Computed values

LAK + Landauer transport gives Mg at the Σ11 [1-10] symmetric tilt grain boundary with (113) boundary plane in fcc Rh (dopant on Rh site, 2.78 dopant atoms/nm²) (remark: the same calculation in r2SCAN missed its lab check on pure metals' clean boundaries; may not be converged) a ΔγGB (specific resistance change from the clean GB) of 0.19 fΩ m², an AR of 0.376 fΩ m², a mean probability of electron backscattering at the interface of 47.3 % and a Landauer conductance per unit cross-sectional area of 1.258 ×10¹⁵ S/m².